Computed values

formula; symmetry; theory; ρ [g/cc]; signed distance to the hull of all other phases (positive above) [meV/atom]; cohesive energy (E_coh) [eV per atom]
Tc2OBr2Cl4; C2/m; r²SCAN+rVV10; 4.17; 80; 3.63